{"formula": "hydroxylated α-cristobalite SiO2(101) surface with a single-silanol density of 4.9 OH/nm²", "case": "etch step (*O)3Si(OH) + HF(g) + HF(g) → (*O)3SiF + HF(g) + H2O(g) (HF replacing OH, with a second HF as the proton's relay), 1.63 nm² surface cell", "xc": "r2SCAN+rVV10", "remark": "not checked against measurements", "E_coads of both molecules before reaction (negative if bound) [eV]": -1.37}